Calculated properties

TlCuMnTeSe2 (P21/m); DFT-r2SCAN; density of electronic states at εF 0.36 per eV per atom
NaV(AsO4)(CO3) (P21); r2SCAN+U; arsenic 4p occupation number per atom 1.1; normalized first moment of the occupied As 4p projected density of states about the VBM -5.77 eV; oxygen 2p occupation number per atom 4.8; normalized first moment of the occupied O 2p projected density of states about the VBM -3.39 eV
LiMnPuO6 (P-31c); r2SCAN+U; local magnetic moment on Mn 2.55 μ_B; local magnetic moment on Pu 1.40 μ_B; local magnetic moment on O -0.09 μ_B
Sc4Co2Rh (R-3m); DFT-r2SCAN; magnetic moment per atom 0.00 μB per atom
Rb3La2NdO6 (C2/m); DFT-r2SCAN (remark: 4f levels left out); distance to the convex hull 0.0 meV/atom; calculated density 5.51 g cm⁻³
Li6ZnI8 (Fm-3m); r2SCAN+rVV10; distance to the convex hull 24 meV/atom; cohesive energy per atom 2.74 eV per atom; calculated density 4.47 g cm⁻³; ΔEf with SOC -1.188 eV per atom
MnFeAl (Pnma); DFT-r2SCAN; unscreened plasma frequency 2.02 eV; rms band velocity at the Fermi level 2.47 ×10⁵ m/s; resistivity–mean free path product (ρλ) 32.4 ×10⁻¹⁶ Ω m²; min. plasma freq. 0.95 eV; Drude plasma energy (maximum over directions) 2.80 eV; figure of merit ρλ along the optimal transport axis 17.1 ×10⁻¹⁶ Ω m²
Ta4NbRu5 (P4/mmm); DFT-r2SCAN; net spin moment with SOC 0.40 μB per formula unit